DFT results

With RPBE on rescaled rev-vdW-DF2 geometries, we obtain for a layer of atomic O on the Cu(111) surface (O coverage of 15.8 atoms/nm²) (remark: the same calculation in rev-vdW-DF2 missed its lab check on pure metals; magnetic, but relaxed without spin; metastable, as a structure with a displaced host atom lies over 1 eV lower) a mean adsorption energy per O atom (O taken from gaseous H2O minus H2, negative if exothermic) of 2.56 eV. With rev-vdW-DF2, we obtain for a layer of atomic O on the Si-terminated TaSi2(10-12) surface (O coverage of 4.9 atoms/nm²) (remark: this method missed its lab check on pure metals) a mean adsorption energy per O atom (O taken from gaseous H2O minus H2, negative if exothermic) of -1.49 eV. With RPBE on rescaled rev-vdW-DF2 geometries, we obtain for a layer of atomic O on the Ni-terminated δ-Ni2Si(100) surface (axes b < a < c, 5.7 O atoms/nm²) (remark: the same calculation in rev-vdW-DF2 missed its lab check on pure metals; the clean slab may be magnetic; metastable, as a structure with a displaced host atom lies lower) a mean adsorption energy per O atom (O taken from gaseous H2O minus H2, negative if exothermic) of 0.11 eV.